First-principles data

[DFT (PBEsol)] interstitial-site C at the 70° asymmetric boundary joining (10 -6 -4 1) and (8 -6 -2 -9) grain surfaces in Ru (hcp), site no. 49 of 94 in order of increasing energy from a machine-learning potential, 0.99 solutes per nm² (remark: not checked against measurements): E_seg relative to the most stable site in bulk Ru (negative if bound) = -0.42 eV